First-principles data

interstitial carbon in the asymmetric Σ75 52.2° grain boundary (3 -4 0)/(2 -11 10) of body-centred cubic molybdenum, site at rank 11 of 140 in descending stability according to a machine-learned interatomic potential, solute atoms per area 0.67 nm⁻² by r²SCAN + Landauer transport (remark: this method missed its lab check on pure metals' clean boundaries) => impurity-induced excess boundary resistance (resistance × area) 0.040 fΩ m², ASR (area-specific resistance) 0.985 fΩ m², average reflection probability R for electrons incident from the (3 -4 0) grain 54.1 %, average reflection probability R for electrons incident from the (2 -11 10) grain 53.3 %, Landauer G/A 0.5453 ×10¹⁵ S/m²
C at the Σ3 (112)[1-10] symmetric tilt grain boundary in fcc Rh, interstitial, 1.41 solute atoms per nm² by LAK + Landauer transport (remark: the same calculation in r2SCAN missed its lab check on pure metals' clean boundaries; may not be converged) => impurity-induced excess boundary resistance (resistance × area) 0.006 fΩ m², ASR (area-specific resistance) 0.353 fΩ m², mean electron reflection probability 45.2 %, Landauer G/A 1.279 ×10¹⁵ S/m²